First-principles data

1. amorphous indium gallium zinc oxide with an atomic ratio of In:Ga:Zn = 3:1:1, O atom (bonded to 1 In, 1 Ga and 2 Zn; 3.01 Å from the defect) at an O vacancy holding one H (charge +1; as H on metal; the missing O was bonded to 3 In; nearest metals In at 2.0 Å, In at 2.1 Å, In at 2.3 Å, Zn at 2.8 Å and Ga at 3.3 Å): LAK on r2SCAN geometries (remark: such values missed their lab check; a learned potential made the glass; includes a lasting rearrangement of the glass) NQCC C_Q for ¹⁷O -2.06 MHz
2. CF2O(ads) → CFO(ads) + F(ads) on the Rh(100) surface: RPBE//rev-vdW-DF2 (remark: the reactant is unbound in this method, so this means little) activation barrier relative to the adsorbed reactant 0.14 eV
3. c-boron nitride, potassium on the boron site: HSE06 hybrid DFT (remark: not converged with the cell's size) PL band width W(300 K) for electron capture by the -1 state 0.71 eV
4. alpha-Al2O3 [R-3c], Cl on O's site next to Ga on Al's site, charge 0, spin 1/2, about C1 symmetry, nucleus: Al with 5 O at 1.78 to 2.00 Å and 1 Cl at 2.13 Å, 4.18 Å from the atom with the most spin: r2SCAN on HSE06 geometries (remark: this charge is never the stable one; the isotropic part lacks core polarization) ²⁷Al Fermi contact coupling A_iso 12.0 MHz, ²⁷Al anisotropic hyperfine constant b (A∥ = a + 2b) 0.63 MHz
5. amorphous In-Ga-Zn oxide (In:Ga:Zn = 2:3:1), In atom (bonded to 6 O at 2.11 to 2.29 Å), defect-free, quenched sample 3: HSE06 on r2SCAN geometries (remark: such values missed their lab check, which had only other elements; a learned potential made the glass) indium-115 quadrupolar coupling C_Q -166 MHz
6. MgZnSe2 [P-4m2, no. 115], boron interstitial defect, chemically ordered alloy: HSE06 hybrid DFT (remark: a lower state may be missing; a charge may not be stable; this method missed its lab check on levels) E_ZPL (hole capture, initial charge 0) 2.33 eV, Franck-Condon shift d_FC for capture of a hole by a center of charge 0 1.26 eV, luminescence band maximum for radiative capture of a hole by the defect with charge 0 1.07 eV, full width at half maximum of the emission band at 300 K for hole capture at charge 0 0.63 eV
7. monoclinic zirconia [P2_1/c, no. 14], defect pair of germanium on the zirconium site and carbon on the oxygen site, charge +1, spin 1/2, on the O site with 4 Zr at a mean 2.21 Å, about C1 symmetry, nucleus: O with 3 Zr at 2.09 to 2.22 Å, 2.83 Å from the atom with the most spin: HSE06 hybrid DFT (remark: this charge is never the stable one) smallest-magnitude principal value of the ¹⁷O hyperfine tensor -3.81 MHz, principal component of A(¹⁷O) with the second-largest magnitude -3.92 MHz, ¹⁷O HFC principal value A_ii (greatest in magnitude) -8.03 MHz, core-polarization contribution to the ¹⁷O isotropic hyperfine coupling constant 0.78 MHz
8. hydroxylated wurtzite ZnO(0001), with 5.6 bridging OH per nm², surface Zn atom (bonded to 4 O; 1.1 Å below the adsorbate-free surface's top heavy atom; one of 3 alike) beside reacted AlCl3 (split into AlCl2 (on O and Zn) and Cl (on Zn)), coverage 0.92 per nm²: r2SCAN ΔSCF on r2SCAN+rVV10 geometries (remark: its lab check passed, but had no case like this; the slab has an unscreened polarization field; other products may be lower) screening component of the substrate-referenced zinc 2p3/2 binding-energy shift 0.30 eV
9. monoclinic (P21/c) Hf0.5Zr0.5O2, clamped to the polar phase's (011) plane at -2% biaxial strain, in its own lowest orientation, one quasi-random Hf16Zr16O64 cell: r2SCAN+rVV10 average bond length of Zr 2.140 angstrom
10. TiO2(101) (anatase, clean surface), ordered monolayer of the phosphonic acid C7H9O3P (R-PO(OH)2 → RPO3H* + H*, R = benzyl, H* on a surface anion), 2.58 molecules per square nanometre, with 1 in the computational cell: BEEF-vdW on rev-vdW-DF2 geometries (remark: this kind of calculation missed its lab check; such changes were mostly too negative; protons moved, so the layer isn't quite the equation's product) Φ_coated − Φ_uncoated (step in E_vac at zero band bending) -0.36 eV
11. aqueous cleavage of the Si-C bond of Si(OH)2F-CH2SiH3 (a cluster model of SiC or SiCO) by F⁻ with NH4⁺, 3 extra explicit H2O, [preassociated etchant] = 1 M, associative mechanism: PBE0-D3(BJ)/SMD//B3LYP-D4 (remark: this method missed its lab check; the change with temperature is unreliable) log10 k (Eyring, per bond, k in s⁻¹, 80 °C, 1 M preassociated etchant) -10.1
12. reactant complex of the gas-phase abstraction Al(CH3CH(CH3)O)(CH3)2 + H → Al(CH3CH(CH2)O)(CH3)2 + H2, spin doublet: ωB97X-D3(BJ) entropy change from the isolated reactants at 298 K and 1 bar -94.2 J/(mol K), additional inter-reactant Al–H bond distance 1.60 angstrom, MBO of the extra Al–H bond between the two reactants 0.95, overall charge on the first reactant's atoms by Hirshfeld (stockholder) partitioning 0.18 e, net unpaired spin population on the atoms from the first reactant 0.97